DFT results

Mo1 S3 Te1 Ti1 [P3m1] by revTPSS → magnetic moment per atom 0.01 μ_B/atom
Mg2 Nb1 O6 Ti1 [R3] by HISS → magnetic moment per atom 0.10 μ_B/atom
S2 V1 [R3m], -1.2% uniaxial deformation along [1-100] by r2SCAN+rVV10 → magnetic moment per atom 0.33 μ_B/atom
Co1 Mn2 Sn3 [Cmmm] by LDA (VWN) (remark: doubtful: the result may owe much to the strain of another method's geometry) → magnetic moment per atom 0.89 μ_B/atom
C4 Cr1 Si2 W1 [P3m1] by rev-vdW-DF2 → magnetic moment per atom 0.22 μ_B/atom
Co5 Mn1 Pt2 [I4/mmm] by AM05 → magnetic moment per atom 1.58 μ_B/atom
Ba1 Mn1 O6 W1 [P312], +1% uniaxial deformation along [11-20] by PBEsol → magnetic moment per atom 0.33 μ_B/atom
Ag1 Al1 Ni2 O4 [I-42m], -1.2% equibiaxial strain in (110) by r2SCAN+rVV10 → magnetic moment per atom 0.50 μ_B/atom